Computed values

SnGeO2 (space group P4mm), -4.5% biaxial strain in the (001) plane by rVV10 (remark: without LO-TO splitting) -> top optical phonon 523 cm-1